Crystal, System, Method, Remark, Result
cyclo[C(O)CCH2CHCCCH2CH2]* + * → cyclo[CCCH2CH2CCCH2CH]* + O* over Ir(100), -, rev-vdW-DF2, -, "O-C bond length in the transition state (breaking bond) 2.07 Å; rigid-slab imaginary frequency at the first-order saddle point, given as a positive number 229 1/cm; net Bader charge of the adsorbate at the transition state -1.21 e; ZPE correction to E_a,fwd -0.07 eV"
amorphous InZnO_x (In/Zn = 1/2), "O atom (bonded to 2 In and 2 Zn; 3.16 Å from the defect) at an O vacancy with one H 2.4 Å away (charge -1; as H on metal; the missing O was bonded to 2 In and 2 Zn; the metals nearest to the vacant site are In at 1.8 Å, Zn at 2.2 Å, In at 2.4 Å, Zn at 2.4 Å and Zn at 3.5 Å)", r2SCAN, "not checked against measurements; a learned potential made the glass; it may ionize in a larger cell; metals trap two of the electrons, and in HSE06 such forms are almost never as stable as charge +1; without the cell's charged background, about 0.2 eV higher per unit of positive charge; with the core hole its sign may differ", "O 1s binding energy shift in the initial-state approximation, relative to the O mean in the pristine film 0.43 eV; initial-state chemical shift of the O 1s XPS binding energy from the same atom's defect-free value 0.17 eV"
the reaction COOH* → CO2* + H* on Rh(100), -, RPBE//rev-vdW-DF2, -, "E_TS − E_IS, with the adsorbed reactant as initial state 0.91 eV"
α-cristobalite SiO2(101) with 4.9 single silanols per nm², "band of the Si-O stretch of OH bonded to Si (2 modes per cell) at the reacting site after the step O-MoCl4* + H2O → O-MoCl3(OH)* + HCl (earlier: MoCl5 binds at O-H and loses Cl as HCl), 1.6 nm² cell", PBEsol, the product may have lower forms, mean bond distance of the stretching bonds 1.642 Å